DFT results

* orthorhombic CoFeNiPt (space group Pmmm), -1% (001) biaxial strain: EAM (force field) ΔE vs. the undeformed cell 0.979 meV atom⁻¹, average in-plane stress (tensile positive) -1.390 GPa
* rhombohedral ordered Mg₀.₄Zn₀.₆O (space group R3m), -0.75% (112̄0) biaxial strain: DFT-PBEsol directionally averaged hole effective mass (harmonic mean) 0.765 m_0, ΔE vs. the undeformed cell 1.010 meV atom⁻¹, average in-plane stress (tensile positive) -1.637 GPa
* GeSb2S4 (space group R-3m), +0.5% biaxial strain in the (0001) plane: DFT-r2SCAN D(E) averaged from about 0.2 eV below to about 0.2 eV above EF 0.360 states/eV per atom
* tetragonal GeO₈Si₂Zr (space group I4̄): MACE-MPA-0 (machine-learned potential) E_f -2.58 eV/atom
* Ba4Ti3O10 (space group Cmce), +1.2% uniaxial strain along [010]: DFT-PBEsol (remark: doubtful) directionally averaged hole effective mass (harmonic mean) 1.643 m_0
* monoclinic Ge₂Si₄W₃ (space group Cm), under 2 GPa pressure: DFT-PBEsol cell volume per atom 13.8 A^3/atom
* Tb2MnCo11P7 (space group Pm): DFT-PBE E_f -0.79 eV/atom
* WSnS3Se (space group P3m1): DFT-HSE06 (remark: doubtful: the step to a band edge, which was taken from another method's bands, may not hold here) calculated electronic band gap 0.34 eV
* w-BN (space group P63mc): PW91 calculated electronic band gap 5.26 eV; vs lab value: BN (phase not stated): band gap 6.4 eV (300 K, indirect)
* trigonal AgCo (space group P3̄m1): revPBE D(E) averaged from about 0.2 eV below to about 0.2 eV above EF 0.594 states/eV per atom, ⟨vF⟩ 4.803 10⁵ m/s, degree of spin polarisation around EF -49.28 %, largest local magnetic moment (spin contribution) 1.804 μB
* SrPbZr2O6 (space group Pmm2), -3.6% uniaxial strain along [010]: DFT-PBE cell volume per atom 14.7 A^3/atom
* Se₂Ti, 2D sheet, +2% equibiaxial in-plane strain: DFT-PBEsol ΔE vs. the undeformed cell 6.118 meV atom⁻¹, avg. in-plane σ2D (tension > 0) 1.389 N/m